Computed values

Within r2SCAN+rVV10, Ba2Zn2SnAs4 (C2/m, #12) is found to have an optical reflectivity R at 450 nm of 45 %, an optical reflectivity R at 550 nm of 40 %, an optical reflectivity R at 633 nm of 43 % and an optical reflectivity R at 650 nm of 44 %. Within DFT (r2SCAN), Y4Ni3Ga (Pmm2) is found to have an optical reflectivity R at 450 nm of 54 %, an optical reflectivity R at 550 nm of 56 %, an optical reflectivity R at 633 nm of 58 % and an optical reflectivity R at 650 nm of 58 %.